DFT results

crystal; case; method; mean Bader charge of Eu [e]; mean Bader charge of Hf [e]; mean Bader charge of O [e]
antipolar Pbca-HfO2 with 6.25% of the host cations replaced by europium and 1.56% of the oxygen sites left vacant to compensate; stress-free, Hf30Eu2O63 SQS supercell, one configuration; r2SCAN+rVV10; 2.22; 2.73; -1.37